Simulation summary

compound  space group  system  theory  remark  result  lab value
BaMg2AuAg  #107  (100) surface plane, thickness t = 8.9 Å  GGA-PBEsol  -  work function 3.33 eV  -
SrSi2-type barium disilicide  -  neutral Si_i, supercell of 24 atoms, under silicon-rich conditions  LDA  doubtful: it includes the strain energy of another functional's geometry  formation energy 1.80 eV  -
Pd5SnTe2  #139  -  rVV10  -  density of states within about 0.2 eV of the Fermi level 0.409 states/eV per atom; shear modulus (Hill average) 31.84 GPa; Young's modulus (Hill average) 80.02 GPa; elastic constant C11 104.9 GPa; elastic constant C12 43.81 GPa; elastic constant C13 36.89 GPa  -
TaRh2Al  P4/mmm  (110) surface, 10.2 Å film  r²SCAN  -  surface energy 2.54 J/m2  -
Y6ScInN8  #10  La_Y (site 1 of 4), 1 out of 12  SCAN  -  calculated widest gap near the Fermi level 0.916 eV; calculated gap between filled and empty levels 0.916 eV  -
K3NaH4  #221  -  GGA-PBEsol  -  density 1.501 g/cm³; mean distance to the nearest neighbour 2.713 Å; lattice constant a 5.425 Å; mean distance from K to its 6 nearest neighbours 2.713 Å; mean distance from Na to its 6 nearest neighbours 2.713 Å  -
Y3Sc2  -  slab cut parallel to the (001) plane, t_film ≈ 8 Å, surface ∥ parent {11-21}_hex, La replacing the outermost Sc  LDA  -  density of states within about 0.2 eV of the Fermi level 1.766 states/eV per atom  -
MnCo5Ga2  I4/mmm  (100) surface, 4.0 Å film  r²SCAN  -  work function 4.58 eV  -
Ti5Co3Al2  #123  -  BEEF-vdW  doubtful: it includes the strain energy of another functional's geometry  formation energy -0.36 eV/atom  -
V5Al3  #119  -  GGA-PBEsol  -  formation energy -0.15 eV/atom  -
In2GaAl2BAs6  #8  -  GGA-PBEsol  -  formation energy -0.16 eV/atom  -
zinc oxide  #62  (001) surface plane, thickness t = 5.2 Å  HSE  -  calculated band gap 3.14 eV  bulk ZnO (wurtzite, P63mc): band gap = 3.37 eV (bulk)
epsilon-Fe5Al8  -  Ru_Fe (13-fold site), 1 out of 10  MS1  doubtful: it includes the strain energy of another functional's geometry  substitution energy -1.00 eV  -
ScTiIrNi  #216  -  rMS-RPBEl  doubtful: it includes the strain energy of another functional's geometry  formation energy -0.66 eV/atom  -
TlIn7Te4  #8  -  GGA-PBEsol  -  formation energy -0.17 eV/atom  -
Hf4SbAsP2  P-6m2  -  GGA-PBEsol  -  bulk modulus 139 GPa  -